tetragonal CdFeSn in P4/nmm was studied in HSE06, where its D(E) averaged from about 0.4 eV below to about 0.4 eV above E$_{F}$ equals 0.323 states/eV per atom and its maximum atom-resolved spin moment equals 3.134 Bohr magnetons.